## N_O defect in a-In-Ga-Zn-O with a cation ratio of In:Ga:Zn = 4:1:1, at an O site originally bonded to Ga at 1.85 Å, Ga at 1.87 Å, In at 2.13 Å, Fermi level at the conduction band minimum, against ½N2 and ½O2
DD-PBE0 results
remark: a learned potential made the glass; not checked against measurements, and a related check on crystals missed; one site in one model
formation energy (charge +1): 5.95 eV
formation energy (charge -1): 3.97 eV

## Ir(111)-(2×2) with 0.25 ML of O in fcc sites, surface Ir atom (bonded to 9 Ir, and to C of the adsorbate; 1.1 Å below the adsorbate-free surface's top heavy atom) beside reacted CH2 (split into CH (on Ir and O) and H (on Ir)), coverage 0.98 per nm²
r2SCAN+rVV10 results
remark: other products may be lower
shortest bond length Ir-Ir: 2.68 Å
longest bond length Ir-Ir: 2.81 Å
bond length Ir-C (to the adsorbate): 1.96 Å

## amorphous Al2O3 on β-Ga2O3(-201), O atom (bonded to 1 H at 1.07 Å and 3 Ga at 1.92 to 2.09 Å; bonded to the added H; 3.7 Å into the β-Ga2O3 from the interface) at an O vacancy with added H (charge +3; 4.6 Å into the β-Ga2O3 from the interface) in a stack
PBEsol ΔSCF on HSE06 geometries results
remark: atoms' shifts narrowly missed their lab check; one small model of the interface; the glass has partly ordered; includes a wider rearrangement of the stack; atoms move off their sites; the passivant doesn't stay bonded at the defect
core-level O 1s binding-energy shift (relative to the same atom without the defect): 2.11 eV
initial-state part of the O 1s shift (relative to the same atom without the defect): 1.98 eV
final-state (screening) part of the O 1s shift (relative to the same atom without the defect): 0.13 eV

## amorphous Si28B24N54C8H10 cell representing SiBCN with 8 at.% H, reaction B-N + H2O → B-OH + H-N of one molecule with one B-N bond, at one 1.44 Å bond picked for a low product, with the attacked B bonded to 2 N and 1 C, and the leaving N to 1 H and 2 B at angles of 104° and 114° to the bond
transition-state theory on r2SCAN+rVV10 results
remark: not checked against measurements; the glass is a bond-switching model; this glass's gap and easiest reactions may be those of defects; may be several orders of magnitude too high; no tunnelling or back reaction
log10 of the rate constant in s⁻¹ (once the molecule is beside the bond, 25 °C): -9.1
log10 of the rate per bond in s⁻¹ (in equilibrium with the gas at 1 bar, 25 °C): -14.4

## Cu [Fm-3m], Ta solute–vacancy exchange jump into a neighboring Cu site, 2.53 Å jump with fractional vector 0, 0.5, 0.5
PBEsol results
remark: not checked against measurements; may depend on the cell's size
energy barrier: 0.54 eV

## dissociation of adsorbed SiBr into Br* and Si* on Mo(110) at a Si precoverage of 14.3 nm⁻², 1.12 nm² cell
rev-vdW-DF2 results
remark: this method missed its lab check on clean surfaces' barriers; the surface itself rearranges; the layer rearranges into a higher form than its reference, and a lower one may exist; a lower path, on which other bonds change too, may exist
reverse activation barrier from the separately adsorbed products: 0.84 eV

## indium gallium oxide (amorphous, 1 In per 2 Ga), O atom (bonded to 2 In and 2 Ga; 2.91 Å from the defect) at an O vacancy holding one H (charge +1; as H on metal; the missing O was bonded to 2 In and 2 Ga; nearest metals Ga at 1.8 Å, Ga at 2.2 Å, In at 2.3 Å, In at 2.7 Å and Ga at 3.5 Å)
LAK on r2SCAN geometries results
remark: such values missed their lab check; a learned potential made the glass; includes a lasting rearrangement of the glass
quadrupole coupling C_Q of ¹⁷O: -2.82 MHz

## bare monoclinic HfO2(-111), surface Hf atom (bonded to 6 O, and to Cl of the adsorbate; 1.4 Å below the adsorbate-free surface's top heavy atom; one of 4 alike) beside intact adsorbed HfCl4, coverage 0.76 per nm²
PBEsol ΔSCF on r2SCAN+rVV10 geometries results
remark: its lab check passed, but had no case like this; partly dissociated, with a bond stretched by over 18%; less sure for a transition metal in a compound
core-level Hf 4f7/2 binding-energy shift (relative to the substrate's own line): 0.01 eV